First-principles data

According to HSE06+D3, hexagonal NbSCl in P6₃mc, No. 186 has a volume of 18.2 Å³ per atom.
According to r²SCAN, CdZnGe2N4 in I-4 has a binding energy of a hydrogen-like donor of 19.5 meV, an orbital radius of a hydrogen-like donor of 33.5 Å and a static permittivity that screens a point charge of 11.0.
According to r²SCAN, RbGaPo2 in I4/mcm has a volume of 37.3 Å³ per atom.
According to r²SCAN, ZrNbRu2 in Fm-3m has a density of 9.72 g/cm³, an energy above competing phases of 62 meV/atom, a cohesive energy of 6.63 eV/atom and a states at Fermi level of 0.78 per eV per atom.
According to a fit to the RPA's screening (on r²SCAN's bands), tetragonal Ag₄AlTe₂I₃ in I4̄m2, No. 119 has an inverse range of the screening of 1.17 Å⁻¹.
At the r²SCAN level, rhombohedral Ti₄Au₄C₃ in R3̄m, No. 166 shows a shear modulus of 70 GPa and a Young's modulus of 186 GPa.
At the r²SCAN+D4 level, trigonal GaSiTe in P3̄m1, No. 164 shows a bulk modulus of 32 GPa.
At the r²SCAN level, Ti18O17N13 in Amm2 shows a density of 3.98 g/cm³, an energy above competing phases of 53 meV/atom, a cohesive energy of 6.56 eV/atom and a states at Fermi level of 0.23 per eV per atom.
At the r²SCAN level, orthorhombic Fe₂CoSn in Cmcm, No. 63 shows a net magnetic moment of 1.84 μB per atom.
At the r²SCAN+rVV10 level, monoclinic NaTiW₅Si₁₂N₂₄ in Pm, No. 6 shows an elongation of the equilibrium shape of 1.03, a flatness of the equilibrium shape of 10.09, a share of the equilibrium shape on its main form of face of 84 %, a mean surface energy of the equilibrium shape of 0.68 J/m² and a sphericity of the equilibrium shape of 0.44.
At the BEEF-vdW against the same mixture relaxed again level, orthorhombic CaY₂Sb₃ in Immm, No. 71 (compare: mixture) shows an energy in BEEF-vdW above the mixture of its competing phases of 60 meV per atom.
According to r²SCAN+rVV10, orthorhombic MnSnO₄ in Pbcn, No. 60 has a formation energy of -1.93 eV per atom.